Calculations on MgLa3S (Pmmm) with HSE06 yield a Debye temperature from elastic constants of 182.7 K. Calculations on orthorhombic CoNbNi (Cmcm) with r2SCAN yield a Debye temperature from elastic constants of 436.6 K.